SevenNet-l3i5 (machine-learned potential) gives Hf2ZrSnO8 (Cm) a formation energy of -2.99 eV atom⁻¹.
DFT-PBE gives a (001) slab of rock-salt lithium chloride (slab thickness = 12.9 Å) a specific surface energy of 0.12 J m-2.
DFT-PBEsol predicts that a (100) film of RuO2 (about 11 Å thick, with S for the outermost O) has a work function Φ of 5.47 eV.
RPBE gives the (100) surface of MgMnGe (P4/nmm) (7.8 Å film) a work function Φ of 4.06 eV.